Simulation summary

Task: estimate the PW6B95-D3(BJ)//ωB97X-D3(BJ) result for the vapor-phase oxidative addition (OA) step Ru(CH<sub>2</sub>CHCH<sub>2</sub>)<sub>2</sub> + CH<sub>3</sub>OH → RuH(CH<sub>2</sub>CHCH<sub>2</sub>)<sub>2</sub>(CH<sub>3</sub>O) (remark: the same calculation in ωB97M-V missed its lab check on activation energies).
Answer: activation enthalpy ΔH‡ at 298 K for the singlet pathway from isolated reactants 32.5 kJ/mol

Q: What does r²SCAN-D4//ωB97X-D3(BJ) give for the gas-phase ligand exchange SnHCl + SiH4 → SnH2 + SiH3Cl (remark: not checked against measurements)?
A: The activation enthalpy ΔH‡ at 298 K for the singlet pathway from isolated reactants is 53.2 kJ/mol.

Q: What does ωB97M-V//ωB97X-D3(BJ) give for the gas-phase proton-transfer reaction Ga(CH<sub>3</sub>)<sub>3</sub> + CH<sub>3</sub>SH → Ga(CH<sub>3</sub>S)(CH<sub>3</sub>)<sub>2</sub> + CH<sub>4</sub> (remark: this method missed its lab check on activation energies)?
A: The activation enthalpy ΔH‡ at 298 K for the singlet pathway from isolated reactants is 45.7 kJ/mol.

Q: What does PBE0-D3(BJ)//ωB97X-D3(BJ) give for the gas-phase protolysis Sn(OH)Cl3 + H2O → Sn(OH)2Cl2 + HCl (remark: the same calculation in ωB97M-V missed its lab check on activation energies; the saddle lies below the separated products)?
A: The activation enthalpy ΔH‡ at 298 K for the singlet pathway from isolated reactants is 41.7 kJ/mol.

Task: estimate the PW6B95-D3(BJ)//ωB97X-D3(BJ) result for the gas-phase oxidative addition CoCl2 + CH3OH → CoH(CH3O)Cl2 (remark: the same calculation in ωB97M-V missed its lab check on activation energies).
Answer: enthalpy of activation at 298 K (doublet pathway, from separated reactants) 250.1 kJ/mol

Q: What does ωB97M-V//ωB97X-D3(BJ) give for the protolysis reaction HfCl<sub>4</sub>(g) + HN(CH<sub>3</sub>)<sub>2</sub>(g) → Hf(N(CH<sub>3</sub>)<sub>2</sub>)Cl<sub>3</sub>(g) + HCl(g) (remark: this method missed its lab check on activation energies; the saddle lies below the separated products)?
A: The activation enthalpy ΔH‡ at 298 K for the singlet pathway from isolated reactants is 54.9 kJ/mol.

Q: What does PBE0-D3(BJ)//ωB97X-D3(BJ) give for the reaction of RuF5 with HBr to form RuBrF4 and HF in the gas phase (remark: the same calculation in ωB97M-V missed its lab check on activation energies)?
A: The ΔH<sub>act</sub> at 298 K (quartet PES, separated reactants as zero) is -63.3 kJ/mol.

Q: What does ωB97M-V//ωB97X-D3(BJ) give for the gas-phase proton-transfer reaction Hf(CH<sub>3</sub>O)Cl<sub>3</sub> + CH<sub>3</sub>OH → Hf(CH<sub>3</sub>O)<sub>2</sub>Cl<sub>2</sub> + HCl (remark: this method missed its lab check on activation energies; the saddle lies below the separated products)?
A: The activation enthalpy ΔH‡ at 298 K for the singlet pathway from isolated reactants is 4.0 kJ/mol.

Q: What does PBE0-D3(BJ)//ωB97X-D3(BJ) give for the vapor-phase oxidative addition (OA) step CoCl<sub>2</sub> + CH<sub>3</sub>CH<sub>2</sub>I → Co(C<sub>2</sub>H<sub>5</sub>)Cl<sub>2</sub>I (remark: the same calculation in ωB97M-V missed its lab check on activation energies; backside and radical paths weren't searched)?
A: The enthalpy of activation at 298 K (doublet pathway, from separated reactants) is 142.3 kJ/mol.

Task: estimate the PW6B95-D3(BJ)//ωB97X-D3(BJ) result for the gas-phase protolysis Ir(MeCp)(cod) + N2H4 → Ir(NH2NH)(cod) + MeCpH (MeCpH: 1-methylcyclopentadiene, cod: 1,5-cyclooctadiene) (remark: the same calculation in ωB97M-V missed its lab check on activation energies; the saddle lies below the separated products).
Answer: activation enthalpy ΔH‡ at 298 K for the singlet pathway from isolated reactants 128.1 kJ/mol

Task: estimate the CCSD(T)//ωB97X-D3(BJ) result for the gas-phase proton-transfer reaction Ti(CH<sub>3</sub>O)Cl<sub>3</sub> + CH<sub>3</sub>OH → Ti(CH<sub>3</sub>O)<sub>2</sub>Cl<sub>2</sub> + HCl (remark: the same calculation in ωB97M-V missed its lab check on activation energies; its basis overbinds saddles with such heavy atoms, so the barrier is probably too low).
Answer: activation enthalpy ΔH‡ at 298 K for the singlet pathway from isolated reactants 16.8 kJ/mol

Q: What does r²SCAN-D4//ωB97X-D3(BJ) give for the gas-phase protolysis Rh(C2H4)2Cp + CH3C(O)OH → Rh(CH3C(O)O)(C2H4)2 + CpH (remark: the same calculation in ωB97M-V missed its lab check on activation energies; part of the path wasn't followed, so the barrier may be higher)?
A: The activation enthalpy ΔH‡ at 298 K for the singlet pathway from isolated reactants is 76.5 kJ/mol.

Task: estimate the r²SCAN-D4//ωB97X-D3(BJ) result for the vapor-phase oxidative addition (OA) step Pt(CH<sub>3</sub>)<sub>2</sub>(CO) + CH<sub>3</sub>CH<sub>2</sub>I → Pt(C<sub>2</sub>H<sub>5</sub>)(CH<sub>3</sub>)<sub>2</sub>I(CO) (remark: the same calculation in ωB97M-V missed its lab check on activation energies; backside and radical paths weren't searched).
Answer: activation enthalpy ΔH‡ at 298 K for the singlet pathway from isolated reactants 20.5 kJ/mol

Q: What does PBE0-D3(BJ)//ωB97X-D3(BJ) give for the formation of Sn(N(CH<sub>3</sub>)<sub>2</sub>)3(SiH<sub>3</sub>) and SiH<sub>3</sub>N(CH<sub>3</sub>)<sub>2</sub> from Sn(N(CH<sub>3</sub>)<sub>2</sub>)4 and Si<sub>2</sub>H<sub>6</sub> in the gas phase (remark: not checked against measurements)?
A: The activation enthalpy ΔH‡ at 298 K for the singlet pathway from isolated reactants is 66.0 kJ/mol.

Q: What does PBE0-D3(BJ)//ωB97X-D3(BJ) give for the gas-phase protolysis MnCp2 + HCl → MnCpCl + CpH (remark: the same calculation in ωB97M-V missed its lab check on activation energies; a ground state's spin is unsure; a lower saddle may exist)?
A: The activation enthalpy at 298 K (from separated reactants, sextet path) is -5.5 kJ/mol.

Task: estimate the PW6B95-D3(BJ)//ωB97X-D3(BJ) result for the gas-phase abstraction pathway from Zn(CH<sub>3</sub>)<sub>2</sub> + O to Zn(CH<sub>2</sub>)(CH<sub>3</sub>) + OH (remark: the same calculation in ωB97M-V missed its lab check on activation energies; the saddle lies below the separated products).
Answer: 298 K activation enthalpy for the triplet channel measured from the separated-reactant asymptote -56.6 kJ/mol

Q: What does CCSD(T)//ωB97X-D3(BJ) give for the gas-phase proton-transfer reaction Ti(CH<sub>3</sub>)Cl<sub>3</sub> + HCOOH → Ti(HCOO)Cl<sub>3</sub> + CH<sub>4</sub> (remark: the same calculation in ωB97M-V missed its lab check on activation energies; its basis overbinds saddles with such heavy atoms, so the barrier is probably too low)?
A: The activation enthalpy ΔH‡ at 298 K for the singlet pathway from isolated reactants is 25.2 kJ/mol.

Q: What does PW6B95-D3(BJ)//ωB97X-D3(BJ) give for the gas-phase reaction CoCp2 + SiF(OSiH3)3 → CoCpF + Si(OSiH3)3(cyclo[CHCHCHCHCH]) (second reactant: a molecular model of a fluoride; surface modeled: silica) (remark: not checked against measurements; the saddle lies below the separated products)?
A: The ΔH<sub>act</sub> at 298 K (quartet PES, separated reactants as zero) is 140.0 kJ/mol.

Q: What does PBE0-D3(BJ)//ωB97X-D3(BJ) give for the gas-phase protolysis RuCp2 + CH3SH → Ru(CH3S)Cp + CpH (remark: the same calculation in ωB97M-V missed its lab check on activation energies; the saddle lies below the separated products; part of the path wasn't followed, so the barrier may be higher)?
A: The activation enthalpy ΔH‡ at 298 K for the singlet pathway from isolated reactants is 145.8 kJ/mol.

Q: What does PBE0-D3(BJ)//ωB97X-D3(BJ) give for the gas-phase abstraction Rh(acac)(cod) + CH3 → Rh(cyclo[CH2CH2CHCHCH2CHCHCH])(acac) + CH4 (acac: acetylacetonate, cod: 1,5-cyclooctadiene) (remark: the same calculation in ωB97M-V missed its lab check on activation energies)?
A: The enthalpy of activation at 298 K (doublet pathway, from separated reactants) is 17.8 kJ/mol.

Task: estimate the PBE0-D3(BJ)//ωB97X-D3(BJ) result for the abstraction reaction Cu(dmap)2 + CH<sub>3</sub> -> Cu(CH<sub>3</sub>N(CH<sub>3</sub>)CHCH(CH<sub>3</sub>)O)(dmap) + CH<sub>4</sub> (gas phase) (dmap: 1-dimethylamino-2-propoxide) (remark: the same calculation in ωB97M-V missed its lab check on activation energies).
Answer: activation enthalpy ΔH‡ at 298 K for the singlet pathway from isolated reactants 138.7 kJ/mol

Task: estimate the PW6B95-D3(BJ)//ωB97X-D3(BJ) result for the gas-phase proton-transfer reaction SiCl<sub>2</sub>(OCH<sub>3</sub>)<sub>2</sub> + CH<sub>3</sub>OH → SiCl(OCH<sub>3</sub>)<sub>3</sub> + HCl (remark: the same calculation in ωB97M-V missed its lab check on activation energies; part of the path wasn't followed, so the barrier may be higher).
Answer: activation enthalpy ΔH‡ at 298 K for the singlet pathway from isolated reactants 56.5 kJ/mol

Q: What does r²SCAN-D4//ωB97X-D3(BJ) give for the metathesis reaction WBr5 + GeH4 → WHBr4 + GeH3Br in the gas phase (remark: not checked against measurements; strong spin-orbit coupling is left out)?
A: The enthalpy of activation at 298 K (doublet pathway, from separated reactants) is 67.6 kJ/mol.

Task: estimate the ωB97M-V//ωB97X-D3(BJ) result for the metathesis reaction WH(O)2Cl + SiH4 → WH2(O)2 + SiH3Cl in the gas phase (remark: not checked against measurements).
Answer: activation enthalpy ΔH‡ at 298 K for the singlet pathway from isolated reactants 96.9 kJ/mol